Calculated properties

Mg2SiO4 (space group Cmc21, #36), Mo_Si center, sublattice concentration 1/6
functional: WC
remark: doubtful: differences from other cells or methods may come from unequal k-meshes, smearings or other settings
largest local magnetic moment (spin contribution): 0.000 Bohr magnetons

Ga2Nb2Hf (space group P4/mbm, #127)
functional: r2SCAN+SOC
calculated electronic band gap: 0.00 eV

AlN (space group F-43m, #216), Pd_Al center, sublattice concentration 1/27
functional: DFT-HSE06
energy of substitution: 7.12 eV

Mg3SrBa4Si4 (space group Pm, #6)
functional: DFT-r2SCAN
remark: doubtful: the gap is so narrow that the bands may be inverted
average electron effective mass: 0.40 m₀

Zn11NiY (space group P-1, #2)
functional: WC
electronic DOS in a window of about ±0.4 eV centered on the Fermi energy: 0.362 states/eV per atom

(11-20) ordered In0.5Ga0.5S0.25Te0.75 surface (space group R3m, #160), 8.3 Å slab
functional: DFT-r2SCAN
E_vac − E_F: 4.53 eV

CsSnGaF6 (space group P1), neutral Ga interstitial, 27-atom cell
functional: DFT-PBEsol
greatest distance moved by any host atom: 0.830 angstrom

(110) Rh5Ta4Mg surface (space group P4/mmm, #123), 8.2 Å slab
functional: DFT-HSE06
electronic DOS in a window of about ±0.2 eV centered on the Fermi energy: 0.708 states/eV per atom

(001) WP4 surface (space group C2/c, #15), 10.9 Å slab
functional: DFT-r2SCAN
average nearest-neighbor distance ⟨d_NN⟩: 2.232 angstrom
height difference between the highest and lowest nuclei in the film: 9.255 angstrom
min. internuclear distance: 2.190 angstrom

Al5GaAs6 (space group P-4m2, #115), neutral As_Al center (site 1 of 3), supercell size: 48 atoms
functional: mTASK
median energy of optical excitations: 5.803 eV

D019 SnFe3, Pt_Sn center, sublattice concentration 1/6
functional: r2SCAN+rVV10
electronic DOS in a window of about ±0.4 eV centered on the Fermi energy: 0.572 states/eV per atom
spin polarization near the Fermi level: -38.02 %
largest local magnetic moment (spin contribution): 2.818 Bohr magnetons

Zn2PdCu3Ca (space group Fmm2, #42)
functional: PET-OMAD-S (machine-learned potential)
bulk modulus K: 101 GPa

(110) VGaO4 surface (space group Cmcm, #63), 4.6 Å slab
functional: DFT-PBEsol
CBM depth below vacuum: 6.10 eV

Hg3Sr (space group P63/mmc, #194), Na_Sr center, sublattice concentration 1/6
functional: DFT (LDA)
electronic DOS in a window of about ±0.4 eV centered on the Fermi energy: 0.391 states/eV per atom

CuLa2SbS5 (space group Ima2, #46), Hg_Sb center, sublattice concentration 1/4
functional: PET-OMat-S+D3(BJ) (machine-learned potential)
energy of substitution: 1.50 eV

Pb3SeTe2 (space group C2/c), (010) surface, 6.7 Å film
functional: mBEEF
remark: doubtful: it includes the strain energy of another functional's geometry
surface formation energy: 0.46 J m-2